SrPb4Se2S3 (Immm, #71) by r²SCAN -> volume 28.1 Å³ per atom
CuAlSSe (I2_12_12_1, #24) by sX-LDA -> calculated widest gap near the Fermi level 2.679 eV, calculated gap between filled and empty levels 2.679 eV
NbWMo2 (P4/mmm), neutral Mo-on-W antisite, 32-atom cell, from the pure elements by HSE (remark: doubtful: it includes the strain energy of another functional's geometry) -> defect formation energy 0.08 eV
Mo4GaGeC2 (P-6m2, #187) by r²SCAN -> volume 13.3 Å³ per atom
LaPbSbO6 (11-20) (P312, #149), 5.5 Å film by r²SCAN -> surface energy 1.07 J/m²
Na2CuF4 (010) (P2_1/c, #14), 9.2 Å film by r²SCAN -> calculated band gap 1.80 eV
Y3Ag8, (001)-oriented film, about 11 Å thick ({210} on the underlying cubic axes), with Au for the outermost Ag by HSE -> work function 4.06 eV
CrB-type YGe (110), 7.9 Å film by GGA-PBEsol -> surface energy 1.70 J/m²
V4SO7 (Imm2, #44), middle pair by GGA-PBEsol -> lattice constant a 6.286 Å, lattice constant b 11.43 Å, lattice constant c 7.297 Å, shortest distance between the two S atoms 3.162 Å
copper diphosphide (001) (P2_1/c, #14), 3.4 Å film by r²SCAN -> mean distance to the nearest neighbour 2.157 Å, distance between the film's outermost nuclei 2.419 Å, shortest distance between two atoms 2.097 Å
Mn3Si4 (I4/mmm) by MACE-MPA-0 (machine-learned potential) -> lowest optical phonon at the zone centre (negative if imaginary) 73.51 cm⁻¹
Co4PdNi (11-20) (P3m1, #156), 5.1 Å film by GGA-PBEsol -> work function 4.61 eV